First-principles data

ωB97M(2)//PBE0-D3(BJ) predicts that the gas-phase reaction SiHEt3 → SiEt3 + H has a bond dissociation energy at 298 K (as an enthalpy) of 395.7 kJ/mol.
ωB97M-V//PBE0-D3(BJ) gives the gas-phase reaction AlH2(SMe) → AlH2 + SMe (remark: not checked against measurements) a bond dissociation energy at 298 K (as an enthalpy) of 385.5 kJ/mol, a Gibbs free energy of reaction at 298 K and 1 bar of 341 kJ/mol, a Gibbs free energy of reaction at 500 K and 1 bar of 310 kJ/mol and a Gibbs free energy of reaction at 700 K and 1 bar of 279 kJ/mol.
PBE0-D3(BJ) predicts that the gas-phase reaction SiCl2(PH3) → SiCl2 + PH3 (remark: not checked against measurements) has a bond dissociation energy at 298 K (as an enthalpy) of 48.2 kJ/mol and a ΔS_rxn at 298 K and 1 bar of 134 J/(mol K).
ωB97M-V//PBE0-D3(BJ) predicts that the gas-phase reaction IrCp(cod) → Ir(cod) + Cp (cod: 1,5-cyclooctadiene) (remark: not checked against measurements) has a bond dissociation energy at 298 K (as an enthalpy) of 482.2 kJ/mol, a Gibbs free energy of reaction at 298 K and 1 bar of 419 kJ/mol, a Gibbs free energy of reaction at 500 K and 1 bar of 376 kJ/mol and a Gibbs free energy of reaction at 700 K and 1 bar of 333 kJ/mol.